Relaxed structures from a DFT study of SiMe3Cl adsorbed on fluorinated anatase TiO2(001), with 4.7 terminal F per nm²

They can include metastable forms and reference structures, such as a clean host or a free molecule. Learned potentials proposed many of the starting structures, and made any amorphous part.

A slab (C3ClF12H9O66SiTi36), relaxed in r2SCAN+rVV10 with the first 57 atoms held:
128
Lattice="11.3252 0 0 0 11.3252 0 0 0 31" pbc="T T F"
F 3.768 4.335 5.008
F 7.544 4.325 5
F 11.319 4.337 5.009
F 3.769 6.906 5.009
F 7.546 6.896 5.016
F 11.319 6.907 5.008
O 3.77 1.609 5.82
O 7.545 1.607 5.821
O 11.318 1.609 5.819
O 3.769 9.633 5.819
O 7.543 9.63 5.817
O 11.322 9.633 5.818
Ti 3.769 3.296 6.407
Ti 7.545 3.295 6.405
Ti 11.319 3.296 6.407
Ti 3.769 7.946 6.407
Ti 7.545 7.944 6.408
Ti 11.32 7.946 6.406
Ti 3.769 11.283 6.59
Ti 7.544 11.28 6.59
Ti 11.319 11.283 6.589
O 1.882 3.5 6.858
O 5.658 3.503 6.857
O 9.432 3.503 6.857
O 1.882 7.74 6.858
O 5.657 7.74 6.858
O 9.433 7.743 6.859
O 1.882 11.284 6.949
O 5.657 11.283 6.949
O 9.432 11.28 6.949
O 3.77 3.715 8.383
O 7.545 3.715 8.383
O 11.32 3.714 8.383
O 3.77 7.529 8.384
O 7.545 7.529 8.384
O 11.32 7.528 8.384
O 3.769 11.283 8.504
O 7.545 11.282 8.504
O 11.319 11.285 8.504
Ti 1.884 3.74 8.813
Ti 5.659 3.74 8.813
Ti 9.433 3.74 8.813
Ti 1.882 7.504 8.814
Ti 5.657 7.505 8.814
Ti 9.433 7.505 8.814
Ti 1.882 11.285 8.899
Ti 5.657 11.286 8.899
Ti 9.432 11.286 8.899
O 1.883 5.622 9.229
O 5.657 5.622 9.229
O 9.433 5.622 9.229
O 1.882 1.847 9.27
O 5.657 1.847 9.27
O 9.431 1.847 9.27
O 1.881 9.396 9.271
O 5.657 9.396 9.271
O 9.433 9.396 9.272
O 1.88 3.739 10.81
O 5.66 3.739 10.81
O 9.433 3.742 10.8
O 1.883 7.509 10.847
O 5.657 7.509 10.847
O 9.432 7.5 10.849
O 1.832 11.286 10.85
O 5.707 11.286 10.85
O 9.432 11.289 10.86
Ti 1.875 1.872 11.192
Ti 5.664 1.872 11.192
Ti 9.432 1.867 11.193
Ti 1.918 5.63 11.282
Ti 5.621 5.63 11.281
Ti 9.432 5.616 11.272
Ti 1.844 9.377 11.272
Ti 5.695 9.377 11.272
Ti 9.432 9.365 11.274
O 3.77 1.816 11.564
O 7.55 1.89 11.59
O 11.314 1.89 11.59
O 3.77 5.574 11.65
O 7.542 5.591 11.702
O 11.322 5.591 11.702
O 7.56 9.424 11.705
O 11.304 9.423 11.706
O 3.77 9.498 11.664
O 1.877 1.81 13.147
O 5.663 1.812 13.147
O 9.432 1.869 13.154
O 9.432 5.37 13.218
O 1.891 5.454 13.239
O 5.649 5.453 13.239
O 1.854 9.499 13.25
O 5.686 9.499 13.25
O 9.432 9.523 13.267
Ti 3.77 1.765 13.454
Ti 7.546 1.859 13.493
Ti 11.32 1.859 13.493
F 3.77 7.608 13.635
Ti 3.769 9.55 13.574
Ti 0.005 5.201 13.656
Ti 7.534 5.2 13.656
Ti 7.555 9.804 13.709
Ti 11.309 9.804 13.709
Ti 3.77 5.3 13.774
O 3.77 0.011 14.051
O 3.769 3.52 14.063
O 7.559 0.178 14.233
O 11.304 0.178 14.234
O 0.024 3.511 14.266
O 7.515 3.51 14.267
F 7.577 6.296 15.021
F 11.288 6.297 15.02
F 0.013 8.9 15.212
F 7.527 8.9 15.212
F 3.769 5.792 15.467
H 2.149 0.621 15.911
H 5.41 0.598 15.913
Cl 3.762 9.007 16.111
C 5.34 0.339 16.97
C 2.211 0.358 16.967
H 6.208 11.05 17.217
H 1.333 11.08 17.207
Si 3.77 10.755 17.346
H 2.167 1.277 17.558
H 5.394 1.26 17.558
C 3.764 10.05 19.06
H 2.879 9.435 19.232
H 4.648 9.435 19.237
H 3.762 10.859 19.794

A slab (C3ClF12H9O66SiTi36), relaxed in r2SCAN+rVV10 with the first 57 atoms held:
128
Lattice="11.3252 0 0 0 11.3252 0 0 0 31" pbc="T T F"
F 3.768 4.335 5.008
F 7.544 4.325 5
F 11.319 4.337 5.009
F 3.769 6.906 5.009
F 7.546 6.896 5.016
F 11.319 6.907 5.008
O 3.77 1.609 5.82
O 7.545 1.607 5.821
O 11.318 1.609 5.819
O 3.769 9.633 5.819
O 7.543 9.63 5.817
O 11.322 9.633 5.818
Ti 3.769 3.296 6.407
Ti 7.545 3.295 6.405
Ti 11.319 3.296 6.407
Ti 3.769 7.946 6.407
Ti 7.545 7.944 6.408
Ti 11.32 7.946 6.406
Ti 3.769 11.283 6.59
Ti 7.544 11.28 6.59
Ti 11.319 11.283 6.589
O 1.882 3.5 6.858
O 5.658 3.503 6.857
O 9.432 3.503 6.857
O 1.882 7.74 6.858
O 5.657 7.74 6.858
O 9.433 7.743 6.859
O 1.882 11.284 6.949
O 5.657 11.283 6.949
O 9.432 11.28 6.949
O 3.77 3.715 8.383
O 7.545 3.715 8.383
O 11.32 3.714 8.383
O 3.77 7.529 8.384
O 7.545 7.529 8.384
O 11.32 7.528 8.384
O 3.769 11.283 8.504
O 7.545 11.282 8.504
O 11.319 11.285 8.504
Ti 1.884 3.74 8.813
Ti 5.659 3.74 8.813
Ti 9.433 3.74 8.813
Ti 1.882 7.504 8.814
Ti 5.657 7.505 8.814
Ti 9.433 7.505 8.814
Ti 1.882 11.285 8.899
Ti 5.657 11.286 8.899
Ti 9.432 11.286 8.899
O 1.883 5.622 9.229
O 5.657 5.622 9.229
O 9.433 5.622 9.229
O 1.882 1.847 9.27
O 5.657 1.847 9.27
O 9.431 1.847 9.27
O 1.881 9.396 9.271
O 5.657 9.396 9.271
O 9.433 9.396 9.272
O 1.886 3.742 10.805
O 5.643 3.742 10.808
O 9.436 3.74 10.803
O 1.869 7.501 10.845
O 5.676 7.502 10.84
O 9.434 7.501 10.848
O 1.885 11.287 10.858
O 5.645 11.287 10.86
O 9.432 11.289 10.858
Ti 1.881 1.866 11.198
Ti 5.634 1.866 11.209
Ti 9.424 1.866 11.2
Ti 1.883 5.626 11.262
Ti 5.663 5.629 11.259
Ti 9.435 5.624 11.261
Ti 1.881 9.371 11.282
Ti 5.663 9.37 11.28
Ti 9.435 9.372 11.282
O 3.756 1.867 11.623
O 7.533 1.869 11.592
O 11.315 1.865 11.598
O 3.772 5.62 11.678
O 7.552 5.582 11.681
O 11.321 5.59 11.689
O 3.772 9.384 11.7
O 7.551 9.417 11.705
O 11.32 9.412 11.711
O 1.874 1.875 13.154
O 5.644 1.864 13.156
O 9.421 1.876 13.153
O 1.884 5.422 13.215
O 9.434 5.418 13.216
O 5.669 5.474 13.212
O 5.667 9.539 13.242
O 1.883 9.574 13.245
O 9.434 9.573 13.248
Ti 3.734 1.866 13.547
Ti 7.521 1.864 13.498
Ti 11.305 1.862 13.507
Ti 3.78 5.247 13.653
Ti 7.549 5.211 13.664
Ti 11.323 5.204 13.666
Ti 3.778 9.788 13.677
Ti 7.55 9.817 13.689
Ti 11.322 9.821 13.693
O 3.823 0.152 14.192
O 7.54 0.19 14.235
O 11.307 0.192 14.239
O 3.837 3.569 14.207
O 7.529 3.529 14.259
O 11.312 3.524 14.266
F 3.77 6.277 15.066
F 7.562 6.259 15.062
F 11.32 6.265 15.052
F 0 8.842 15.139
F 7.547 8.849 15.144
F 3.776 8.846 15.155
H 5.649 0.963 15.945
H 5.528 2.698 16.338
Cl 2.337 1.892 16.352
C 5.501 1.687 16.75
H 3.743 10.265 17.154
H 6.345 1.584 17.438
Si 3.911 1.353 17.655
C 3.692 10.884 18.052
H 2.731 10.7 18.534
H 4.481 10.551 18.732
H 3.807 3.507 18.855
C 3.721 2.456 19.135
H 2.751 2.31 19.613
H 4.497 2.236 19.872

A slab (C3ClF12H9O66SiTi36), relaxed in r2SCAN+rVV10 with the first 57 atoms held:
128
Lattice="11.3252 0 0 0 11.3252 0 0 0 31" pbc="T T F"
F 3.768 4.335 5.008
F 7.544 4.325 5
F 11.319 4.337 5.009
F 3.769 6.906 5.009
F 7.546 6.896 5.016
F 11.319 6.907 5.008
O 3.77 1.609 5.82
O 7.545 1.607 5.821
O 11.318 1.609 5.819
O 3.769 9.633 5.819
O 7.543 9.63 5.817
O 11.322 9.633 5.818
Ti 3.769 3.296 6.407
Ti 7.545 3.295 6.405
Ti 11.319 3.296 6.407
Ti 3.769 7.946 6.407
Ti 7.545 7.944 6.408
Ti 11.32 7.946 6.406
Ti 3.769 11.283 6.59
Ti 7.544 11.28 6.59
Ti 11.319 11.283 6.589
O 1.882 3.5 6.858
O 5.658 3.503 6.857
O 9.432 3.503 6.857
O 1.882 7.74 6.858
O 5.657 7.74 6.858
O 9.433 7.743 6.859
O 1.882 11.284 6.949
O 5.657 11.283 6.949
O 9.432 11.28 6.949
O 3.77 3.715 8.383
O 7.545 3.715 8.383
O 11.32 3.714 8.383
O 3.77 7.529 8.384
O 7.545 7.529 8.384
O 11.32 7.528 8.384
O 3.769 11.283 8.504
O 7.545 11.282 8.504
O 11.319 11.285 8.504
Ti 1.884 3.74 8.813
Ti 5.659 3.74 8.813
Ti 9.433 3.74 8.813
Ti 1.882 7.504 8.814
Ti 5.657 7.505 8.814
Ti 9.433 7.505 8.814
Ti 1.882 11.285 8.899
Ti 5.657 11.286 8.899
Ti 9.432 11.286 8.899
O 1.883 5.622 9.229
O 5.657 5.622 9.229
O 9.433 5.622 9.229
O 1.882 1.847 9.27
O 5.657 1.847 9.27
O 9.431 1.847 9.27
O 1.881 9.396 9.271
O 5.657 9.396 9.271
O 9.433 9.396 9.272
O 1.898 3.742 10.808
O 5.655 3.742 10.805
O 9.431 3.74 10.803
O 1.864 7.502 10.84
O 5.672 7.501 10.845
O 9.432 7.501 10.848
O 1.895 11.286 10.86
O 5.655 11.287 10.858
O 9.433 11.289 10.858
Ti 1.906 1.866 11.208
Ti 5.659 1.866 11.199
Ti 9.441 1.866 11.2
Ti 1.877 5.629 11.259
Ti 5.657 5.626 11.261
Ti 9.43 5.624 11.261
Ti 1.877 9.37 11.28
Ti 5.659 9.371 11.282
Ti 9.431 9.372 11.281
O 0.007 1.869 11.592
O 3.784 1.866 11.622
O 7.55 1.865 11.598
O 3.768 5.62 11.678
O 7.545 5.59 11.689
O 11.314 5.582 11.681
O 3.769 9.384 11.7
O 7.546 9.412 11.71
O 11.315 9.417 11.705
O 1.896 1.863 13.156
O 5.666 1.874 13.153
O 9.444 1.876 13.153
O 5.656 5.423 13.215
O 9.431 5.418 13.216
O 1.871 5.473 13.212
O 1.873 9.54 13.242
O 5.657 9.574 13.244
O 9.431 9.573 13.248
Ti 0.019 1.863 13.498
Ti 3.806 1.865 13.546
Ti 7.56 1.862 13.507
Ti 3.76 5.246 13.653
Ti 7.542 5.204 13.666
Ti 11.317 5.21 13.664
Ti 3.763 9.788 13.675
Ti 7.544 9.821 13.692
Ti 11.316 9.817 13.689
O 0.001 0.189 14.236
O 3.72 0.151 14.193
O 7.559 0.191 14.24
O 3.705 3.568 14.206
O 0.012 3.528 14.259
O 7.553 3.524 14.266
F 3.769 6.273 15.07
F 7.546 6.265 15.053
F 11.304 6.256 15.063
F 7.54 8.842 15.138
F 11.318 8.846 15.142
F 3.767 8.841 15.15
H 1.911 0.986 15.93
Cl 5.218 1.903 16.348
H 2.027 2.713 16.353
C 2.056 1.695 16.747
H 3.816 10.27 17.117
H 1.212 1.577 17.433
Si 3.647 1.35 17.649
C 3.868 10.876 18.022
H 4.831 10.688 18.5
H 3.081 10.533 18.7
H 3.756 3.489 18.874
C 3.842 2.434 19.141
H 4.814 2.282 19.613
H 3.068 2.206 19.878

A slab (C3ClF12H9O66SiTi36), relaxed in r2SCAN+rVV10 with the first 57 atoms held:
128
Lattice="11.3252 0 0 0 11.3252 0 0 0 31" pbc="T T F"
F 3.768 4.335 5.008
F 7.544 4.325 5
F 11.319 4.337 5.009
F 3.769 6.906 5.009
F 7.546 6.896 5.016
F 11.319 6.907 5.008
O 3.77 1.609 5.82
O 7.545 1.607 5.821
O 11.318 1.609 5.819
O 3.769 9.633 5.819
O 7.543 9.63 5.817
O 11.322 9.633 5.818
Ti 3.769 3.296 6.407
Ti 7.545 3.295 6.405
Ti 11.319 3.296 6.407
Ti 3.769 7.946 6.407
Ti 7.545 7.944 6.408
Ti 11.32 7.946 6.406
Ti 3.769 11.283 6.59
Ti 7.544 11.28 6.59
Ti 11.319 11.283 6.589
O 1.882 3.5 6.858
O 5.658 3.503 6.857
O 9.432 3.503 6.857
O 1.882 7.74 6.858
O 5.657 7.74 6.858
O 9.433 7.743 6.859
O 1.882 11.284 6.949
O 5.657 11.283 6.949
O 9.432 11.28 6.949
O 3.77 3.715 8.383
O 7.545 3.715 8.383
O 11.32 3.714 8.383
O 3.77 7.529 8.384
O 7.545 7.529 8.384
O 11.32 7.528 8.384
O 3.769 11.283 8.504
O 7.545 11.282 8.504
O 11.319 11.285 8.504
Ti 1.884 3.74 8.813
Ti 5.659 3.74 8.813
Ti 9.433 3.74 8.813
Ti 1.882 7.504 8.814
Ti 5.657 7.505 8.814
Ti 9.433 7.505 8.814
Ti 1.882 11.285 8.899
Ti 5.657 11.286 8.899
Ti 9.432 11.286 8.899
O 1.883 5.622 9.229
O 5.657 5.622 9.229
O 9.433 5.622 9.229
O 1.882 1.847 9.27
O 5.657 1.847 9.27
O 9.431 1.847 9.27
O 1.881 9.396 9.271
O 5.657 9.396 9.271
O 9.433 9.396 9.272
O 1.887 3.742 10.805
O 5.654 3.742 10.805
O 9.433 3.736 10.804
O 1.842 7.5 10.835
O 5.698 7.5 10.835
O 9.433 7.503 10.848
O 1.909 11.288 10.866
O 5.631 11.288 10.866
O 9.433 11.292 10.855
Ti 1.905 1.866 11.209
Ti 5.635 1.866 11.209
Ti 9.432 1.866 11.201
Ti 1.868 5.629 11.251
Ti 5.673 5.629 11.251
Ti 9.433 5.628 11.253
Ti 1.883 9.366 11.282
Ti 5.656 9.366 11.282
Ti 9.433 9.378 11.282
O 0.004 1.858 11.598
O 3.77 1.896 11.635
O 7.536 1.858 11.598
O 3.77 5.639 11.651
O 7.556 5.574 11.675
O 11.31 5.574 11.676
O 3.77 9.342 11.687
O 7.549 9.432 11.703
O 11.316 9.432 11.703
O 1.891 1.899 13.174
O 5.649 1.899 13.175
O 9.433 1.865 13.156
O 9.433 5.445 13.22
O 1.868 5.481 13.203
O 5.673 5.481 13.202
O 1.874 9.486 13.246
O 5.666 9.486 13.246
O 9.432 9.581 13.245
Ti 0.001 1.86 13.498
Ti 7.538 1.859 13.498
Ti 3.769 1.888 13.574
Ti 3.77 5.307 13.606
Ti 7.551 5.213 13.662
Ti 11.314 5.213 13.662
Ti 3.77 9.729 13.682
Ti 7.542 9.811 13.687
Ti 11.323 9.811 13.688
O 3.77 0.111 14.034
O 0.02 0.187 14.232
O 7.52 0.187 14.232
O 3.77 3.64 14.159
O 7.548 3.531 14.254
O 11.318 3.531 14.254
F 3.772 6.38 15
F 7.544 6.242 15.076
F 11.322 6.242 15.076
F 7.574 8.831 15.134
F 11.291 8.832 15.134
F 3.77 8.931 15.243
H 2.071 4.431 16.007
H 5.484 4.407 15.987
Cl 3.764 1.655 16.42
C 2.215 4.373 17.084
C 5.353 4.351 17.066
Si 3.781 3.484 17.522
H 6.216 3.827 17.481
H 1.35 3.86 17.51
H 2.232 5.395 17.468
H 5.356 5.374 17.451
C 3.787 2.936 19.296
H 2.9 2.346 19.534
H 4.669 2.336 19.525
H 3.796 3.811 19.951

A slab (C3ClF12H9O66SiTi36), relaxed in r2SCAN+rVV10 with the first 57 atoms held:
128
Lattice="11.3252 0 0 0 11.3252 0 0 0 31" pbc="T T F"
F 3.768 4.335 5.008
F 7.544 4.325 5
F 11.319 4.337 5.009
F 3.769 6.906 5.009
F 7.546 6.896 5.016
F 11.319 6.907 5.008
O 3.77 1.609 5.82
O 7.545 1.607 5.821
O 11.318 1.609 5.819
O 3.769 9.633 5.819
O 7.543 9.63 5.817
O 11.322 9.633 5.818
Ti 3.769 3.296 6.407
Ti 7.545 3.295 6.405
Ti 11.319 3.296 6.407
Ti 3.769 7.946 6.407
Ti 7.545 7.944 6.408
Ti 11.32 7.946 6.406
Ti 3.769 11.283 6.59
Ti 7.544 11.28 6.59
Ti 11.319 11.283 6.589
O 1.882 3.5 6.858
O 5.658 3.503 6.857
O 9.432 3.503 6.857
O 1.882 7.74 6.858
O 5.657 7.74 6.858
O 9.433 7.743 6.859
O 1.882 11.284 6.949
O 5.657 11.283 6.949
O 9.432 11.28 6.949
O 3.77 3.715 8.383
O 7.545 3.715 8.383
O 11.32 3.714 8.383
O 3.77 7.529 8.384
O 7.545 7.529 8.384
O 11.32 7.528 8.384
O 3.769 11.283 8.504
O 7.545 11.282 8.504
O 11.319 11.285 8.504
Ti 1.884 3.74 8.813
Ti 5.659 3.74 8.813
Ti 9.433 3.74 8.813
Ti 1.882 7.504 8.814
Ti 5.657 7.505 8.814
Ti 9.433 7.505 8.814
Ti 1.882 11.285 8.899
Ti 5.657 11.286 8.899
Ti 9.432 11.286 8.899
O 1.883 5.622 9.229
O 5.657 5.622 9.229
O 9.433 5.622 9.229
O 1.882 1.847 9.27
O 5.657 1.847 9.27
O 9.431 1.847 9.27
O 1.881 9.396 9.271
O 5.657 9.396 9.271
O 9.433 9.396 9.272
O 1.954 3.749 10.793
O 5.659 3.739 10.817
O 9.362 3.749 10.793
O 1.918 7.479 10.832
O 5.658 7.498 10.844
O 9.398 7.479 10.832
O 1.848 11.294 10.873
O 5.658 11.295 10.852
O 9.468 11.295 10.874
Ti 1.81 1.869 11.221
Ti 5.658 1.861 11.216
Ti 9.506 1.869 11.221
Ti 1.955 5.612 11.233
Ti 5.658 5.633 11.249
Ti 9.361 5.612 11.232
Ti 1.862 9.366 11.266
Ti 5.658 9.385 11.272
Ti 9.454 9.366 11.266
O 3.754 1.836 11.615
O 7.563 1.837 11.616
O 11.321 2.004 11.58
O 11.32 5.488 11.635
O 11.32 9.324 11.575
O 3.794 5.569 11.69
O 7.522 5.569 11.69
O 3.778 9.432 11.683
O 7.538 9.432 11.683
O 5.658 1.851 13.172
O 1.839 2.011 13.204
O 9.478 2.012 13.205
O 1.902 5.545 13.218
O 9.414 5.545 13.218
O 1.893 9.421 13.224
O 9.422 9.421 13.224
O 5.658 9.611 13.232
O 5.658 5.551 13.256
O 11.32 0.022 13.487
Ti 3.748 1.862 13.484
Ti 7.569 1.863 13.485
Ti 11.32 5.574 13.484
F 11.322 7.465 13.566
Ti 3.761 9.802 13.648
Ti 7.555 9.803 13.649
Ti 11.322 1.781 13.726
Ti 3.791 5.244 13.698
Ti 7.524 5.245 13.698
Ti 11.32 9.565 13.65
O 3.689 0.181 14.195
O 7.627 0.181 14.195
O 3.81 3.561 14.225
O 7.506 3.562 14.225
O 11.321 3.923 14.424
F 3.811 8.775 15.067
F 7.505 8.78 15.071
F 3.699 6.176 15.184
F 7.617 6.181 15.181
F 11.32 9.378 15.408
H 0.882 6.776 15.684
H 10.415 6.771 15.678
Cl 0.002 1.375 15.957
C 11.311 6.252 16.028
Si 11.317 4.357 16.082
H 9.068 3.338 16.252
H 2.254 3.368 16.253
C 1.595 3.922 16.922
C 9.716 3.909 16.918
H 11.306 6.42 17.113
H 2.122 4.829 17.226
H 9.174 4.811 17.21
H 1.424 3.301 17.802
H 9.891 3.3 17.805

A slab (C3ClF12H9O66SiTi36), relaxed in r2SCAN+rVV10 with the first 57 atoms held:
128
Lattice="11.3252 0 0 0 11.3252 0 0 0 31" pbc="T T F"
F 3.768 4.335 5.008
F 7.544 4.325 5
F 11.319 4.337 5.009
F 3.769 6.906 5.009
F 7.546 6.896 5.016
F 11.319 6.907 5.008
O 3.77 1.609 5.82
O 7.545 1.607 5.821
O 11.318 1.609 5.819
O 3.769 9.633 5.819
O 7.543 9.63 5.817
O 11.322 9.633 5.818
Ti 3.769 3.296 6.407
Ti 7.545 3.295 6.405
Ti 11.319 3.296 6.407
Ti 3.769 7.946 6.407
Ti 7.545 7.944 6.408
Ti 11.32 7.946 6.406
Ti 3.769 11.283 6.59
Ti 7.544 11.28 6.59
Ti 11.319 11.283 6.589
O 1.882 3.5 6.858
O 5.658 3.503 6.857
O 9.432 3.503 6.857
O 1.882 7.74 6.858
O 5.657 7.74 6.858
O 9.433 7.743 6.859
O 1.882 11.284 6.949
O 5.657 11.283 6.949
O 9.432 11.28 6.949
O 3.77 3.715 8.383
O 7.545 3.715 8.383
O 11.32 3.714 8.383
O 3.77 7.529 8.384
O 7.545 7.529 8.384
O 11.32 7.528 8.384
O 3.769 11.283 8.504
O 7.545 11.282 8.504
O 11.319 11.285 8.504
Ti 1.884 3.74 8.813
Ti 5.659 3.74 8.813
Ti 9.433 3.74 8.813
Ti 1.882 7.504 8.814
Ti 5.657 7.505 8.814
Ti 9.433 7.505 8.814
Ti 1.882 11.285 8.899
Ti 5.657 11.286 8.899
Ti 9.432 11.286 8.899
O 1.883 5.622 9.229
O 5.657 5.622 9.229
O 9.433 5.622 9.229
O 1.882 1.847 9.27
O 5.657 1.847 9.27
O 9.431 1.847 9.27
O 1.881 9.396 9.271
O 5.657 9.396 9.271
O 9.433 9.396 9.272
O 1.88 3.739 10.812
O 5.657 3.741 10.8
O 9.435 3.739 10.812
O 1.881 7.51 10.846
O 5.657 7.5 10.849
O 9.433 7.509 10.847
O 1.938 11.285 10.85
O 9.375 11.285 10.85
O 5.657 11.288 10.859
Ti 1.889 1.874 11.192
Ti 5.657 1.867 11.193
Ti 9.425 1.873 11.192
Ti 1.848 5.632 11.284
Ti 5.657 5.616 11.272
Ti 9.467 5.632 11.284
Ti 1.92 9.378 11.27
Ti 5.657 9.365 11.273
Ti 9.393 9.378 11.27
O 11.32 1.795 11.559
O 3.776 1.89 11.591
O 7.538 1.89 11.591
O 3.768 5.588 11.701
O 7.547 5.588 11.701
O 11.32 5.574 11.656
O 3.785 9.423 11.707
O 7.528 9.422 11.707
O 11.319 9.504 11.66
O 1.888 1.818 13.145
O 9.427 1.817 13.146
O 5.657 1.862 13.156
O 5.657 5.378 13.218
O 1.877 5.465 13.239
O 9.438 5.466 13.239
O 9.405 9.499 13.248
O 1.908 9.497 13.25
O 5.657 9.529 13.268
Ti 11.32 1.752 13.448
Ti 3.769 1.859 13.495
Ti 7.545 1.859 13.495
F 11.321 7.602 13.611
Ti 11.319 9.54 13.567
Ti 3.759 5.203 13.658
Ti 7.555 5.203 13.658
Ti 3.779 9.805 13.708
Ti 7.534 9.805 13.707
Ti 11.32 5.303 13.768
O 11.322 0.014 14.05
O 11.32 3.537 14.019
O 3.776 0.177 14.237
O 7.537 0.177 14.236
O 3.743 3.511 14.263
O 7.572 3.511 14.263
F 3.805 6.294 15.027
F 7.509 6.293 15.027
F 3.748 8.893 15.208
F 7.568 8.894 15.208
F 11.295 9.187 15.629
Cl 11.321 5.835 15.938
H 1.567 0.349 16.316
H 9.768 0.406 16.294
H 2.405 10.278 17
H 8.872 10.365 16.966
Si 11.294 9.974 17.112
C 1.545 10.94 17.123
C 9.754 10.996 17.101
H 9.643 0.207 18.046
H 1.663 0.148 18.069
H 0.807 7.958 18.238
H 10.367 7.982 18.206
C 11.256 8.601 18.341
H 11.243 8.999 19.359

A slab (C3ClF12H9O66SiTi36), relaxed in r2SCAN+rVV10 with the first 57 atoms held:
128
Lattice="11.3252 0 0 0 11.3252 0 0 0 31" pbc="T T F"
F 3.768 4.335 5.008
F 7.544 4.325 5
F 11.319 4.337 5.009
F 3.769 6.906 5.009
F 7.546 6.896 5.016
F 11.319 6.907 5.008
O 3.77 1.609 5.82
O 7.545 1.607 5.821
O 11.318 1.609 5.819
O 3.769 9.633 5.819
O 7.543 9.63 5.817
O 11.322 9.633 5.818
Ti 3.769 3.296 6.407
Ti 7.545 3.295 6.405
Ti 11.319 3.296 6.407
Ti 3.769 7.946 6.407
Ti 7.545 7.944 6.408
Ti 11.32 7.946 6.406
Ti 3.769 11.283 6.59
Ti 7.544 11.28 6.59
Ti 11.319 11.283 6.589
O 1.882 3.5 6.858
O 5.658 3.503 6.857
O 9.432 3.503 6.857
O 1.882 7.74 6.858
O 5.657 7.74 6.858
O 9.433 7.743 6.859
O 1.882 11.284 6.949
O 5.657 11.283 6.949
O 9.432 11.28 6.949
O 3.77 3.715 8.383
O 7.545 3.715 8.383
O 11.32 3.714 8.383
O 3.77 7.529 8.384
O 7.545 7.529 8.384
O 11.32 7.528 8.384
O 3.769 11.283 8.504
O 7.545 11.282 8.504
O 11.319 11.285 8.504
Ti 1.884 3.74 8.813
Ti 5.659 3.74 8.813
Ti 9.433 3.74 8.813
Ti 1.882 7.504 8.814
Ti 5.657 7.505 8.814
Ti 9.433 7.505 8.814
Ti 1.882 11.285 8.899
Ti 5.657 11.286 8.899
Ti 9.432 11.286 8.899
O 1.883 5.622 9.229
O 5.657 5.622 9.229
O 9.433 5.622 9.229
O 1.882 1.847 9.27
O 5.657 1.847 9.27
O 9.431 1.847 9.27
O 1.881 9.396 9.271
O 5.657 9.396 9.271
O 9.433 9.396 9.272
O 1.912 3.748 10.805
O 5.658 3.735 10.807
O 9.402 3.748 10.803
O 1.948 7.498 10.822
O 5.657 7.504 10.844
O 9.369 7.498 10.823
O 1.857 11.282 10.872
O 5.66 11.292 10.859
O 9.456 11.282 10.873
Ti 1.803 1.86 11.229
Ti 5.657 1.865 11.217
Ti 9.509 1.86 11.23
Ti 1.956 5.618 11.223
Ti 5.659 5.626 11.237
Ti 9.359 5.617 11.223
Ti 1.905 9.364 11.272
Ti 5.659 9.382 11.275
Ti 9.41 9.363 11.273
O 3.754 1.854 11.612
O 7.558 1.856 11.613
O 11.319 1.943 11.587
O 11.322 5.606 11.582
O 11.32 9.33 11.646
O 3.797 5.55 11.658
O 7.518 5.553 11.657
O 7.533 9.45 11.697
O 3.784 9.454 11.691
O 1.849 1.934 13.2
O 5.656 1.88 13.174
O 9.463 1.937 13.199
O 5.658 5.529 13.225
O 1.922 5.626 13.188
O 9.394 5.61 13.184
O 1.911 9.382 13.245
O 9.407 9.388 13.255
O 5.656 9.524 13.262
Ti 11.322 5.548 13.428
Ti 3.743 1.877 13.482
Ti 7.568 1.878 13.484
O 11.319 0.003 13.645
Ti 11.321 9.633 13.567
Ti 3.784 5.26 13.665
Ti 7.534 5.259 13.668
Ti 3.769 9.797 13.685
Ti 7.546 9.797 13.691
Ti 11.317 1.991 13.766
O -0.001 3.849 13.964
F 11.302 7.362 14.031
O 3.728 0.175 14.185
O 7.583 0.177 14.187
O 3.769 3.578 14.212
O 7.542 3.577 14.217
F 3.769 6.259 15.113
F 7.56 6.257 15.113
F 3.752 8.886 15.196
F 7.538 8.884 15.195
F 0.114 9.439 15.603
Cl 11.295 1.702 16.006
H 1.728 7.019 16.263
H 0.071 6.455 16.612
C 0.889 7.089 16.959
Si 0.348 8.843 17.164
H 9.247 8.504 17.339
H 2.592 9.816 17.285
C 1.663 9.94 17.845
H 1.363 10.988 17.795
H 1.229 6.692 17.92
C 10.001 9.046 17.916
H 9.712 10.099 17.944
H 9.982 8.663 18.938
H 1.867 9.693 18.89
